Crystal & Space group & Case & Method & Remark & Result & observed \\
\hline
HfNbS4 & I-4m2 & at 5 GPa & LDA & - & mean density of states in a window of roughly ±0.2 eV centred on E$_{F}$ 0.340 states/eV per atom & - \\
ε-Hf$_{3}$N$_{2}$ & - & +1% isotropic strain within the (0001) plane & SevenNet-l3i5 (machine-learned potential) & - & volume 14.1 Å³ per atom & - \\
Cd$_{2}$MgS$_{3}$ & No. 156 & +2.4% isotropic strain within the (0001) plane & PBEsol & - & electron effective mass 0.15 mₑ & - \\
SnBi2Se4 & I-4m2 & - & PET-OMat-S (machine-learned potential) & - & lowest Γ-point phonon frequency excluding acoustic modes (imaginary reported as negative) -79.04 cm-1 & - \\
Pd8Pb3Si & P-6m2 & at 12 GPa & PBEsol & - & mean density of states in a window of roughly ±0.4 eV centred on E$_{F}$ 0.413 states/eV per atom & - \\
GaNbCGe & No. 160 & - & PET-OMAD-S (machine-learned potential) & - & elastic stiffness coefficient c$_{44}$ 6.20 GPa & - \\
Mg$_{2}$HfSiO$_{6}$ & No. 146 & under uniaxial strain of -1.2% in the [0001] direction & PBE & - & volume 10.1 Å³ per atom & - \\
orthorhombic silicon(IV) sulfide & No. 72 & +1.6% isotropic strain within the (001) plane & PBE+D3(BJ) & - & hole effective mass m$_{h}$* harmonically averaged over directions 1.652 mₑ; elastic strain energy 0.915 meV per atom; mean in-plane stress σ$_{∥}$ (positive = tensile) 0.361 GPa & - \\
Pb$_{2}$SbCl & No. 123 & - & PBE & - & mean density of states in a window of roughly ±0.2 eV centred on E$_{F}$ 0.269 states/eV per atom & - \\
OsO2 & P42/mnm & - & PBEsol & - & crystal density 11.56 g/cm3; average nearest-neighbor distance ⟨d$_{NN}$⟩ 1.953 angstrom; a 4.471 angstrom; c 3.193 angstrom; Os-site bond length averaged over the 6 nearest neighbours 1.986 angstrom & density = 11.37 g/cm³ (294.55 K, brown form), a = 4.51, c = 3.19 Å (tetragonal) \\
H2HgSiO4 & Pmc21 & - & MACE-MPA-0 (machine-learned potential) & - & lowest Γ-point phonon frequency excluding acoustic modes (imaginary reported as negative) -55.90 cm-1 & - \\
TiVO3 & R-3 & +1% biaxial strain in the (11-20) plane & WC & - & net magnetization 0.00 Bohr magnetons per atom & - \\
ordered Sb$_{2}$Se$_{1.5}$Te$_{1.25}$S$_{0.25}$ & - & 2D sheet & PBE+D3(BJ) & doubtful & conduction band minimum below the vacuum level 3.91 eV & - \\
Li$_{2}$ClF & No. 123 & [100] axis strained by +3%, remaining dimensions unchanged & PBE+D3(BJ) & - & calculated minimum vertical band gap 6.741 eV & - \\
ordered In$_{0.25}$Ga$_{0.75}$Te & No. 156 & - & rVV10 & - & mean density of states in a window of roughly ±0.2 eV centred on E$_{F}$ 0.031 states/eV per atom & - \\
HfPtSSe$_{3}$ & No. 6 & - & LDA & - & volume 20.6 Å³ per atom & - \\
C5SiN8 & I-4 & - & PET-OMat-S (machine-learned potential) & - & lowest Γ-point phonon frequency excluding acoustic modes (imaginary reported as negative) 276.7 cm-1 & - \\
CrB-type calcium monosilicide & - & - & PBEsol & doubtful & avg. Fermi velocity v$_{F}$ 3.435 10⁵ m/s & - \\
MnSe & Fm-3m & - & PBE & not the ground state & bulk modulus B$_{0}$ 53 GPa & - \\
ScVC$_{2}$ & No. 166 & - & LDA & - & volume 10.0 Å³ per atom & - \\
Co$_{3}$NiAl$_{4}$ & No. 146 & - & PBEsol & - & mean density of states in a window of roughly ±0.2 eV centred on E$_{F}$ 0.776 states/eV per atom & - \\
Cd5ZnO6 & P-3m1 & +4.5% biaxial strain in the (0001) plane & HSE03 & doubtful: the step to a band edge, which was taken from another method's bands, may not hold here & calculated minimum vertical band gap 0.762 eV & - \\
NdGeSi & No. 74 & -3% isotropic strain within the (001) plane & r2SCAN & doubtful & mean density of states in a window of roughly ±0.2 eV centred on E$_{F}$ 0.737 states/eV per atom; DOS spin polarization near E$_{F}$ 46.77 % & - \\
In2Al4NAs5 & P3m1 & - & PBEsol & - & crystal density 4.501 g/cm3; average nearest-neighbor distance ⟨d$_{NN}$⟩ 2.351 angstrom; a 3.979 angstrom; c 19.54 angstrom; In-site bond length averaged over the 4 nearest neighbours 2.498 angstrom & - \\